Computed values

compound	space group	case	theory	remark	result
boron monoselenide	P-3m1	-	r2SCAN+rVV10	-	lowest zone-center optical phonon frequency (negative if imaginary) 131.2 cm^-1; lattice thermal conductivity at 300 K, averaged over x, y and z 74.57 W/mK; lattice thermal conductivity perpendicular to the c axis at 300 K 110.4 W/mK; average lattice thermal conductivity of the isotopically pure crystal at 300 K 148.3 W/mK
monoclinic gallium sesquisulfide	-	-1.2% (001) biaxial strain	r2SCAN	doubtful: two programs disagree under PBEsol	mean nearest-neighbour distance 2.243 angstrom; d_min(Ga–first shell) 2.197 angstrom; largest Ga–ligand distance in the first coordination shell 2.329 angstrom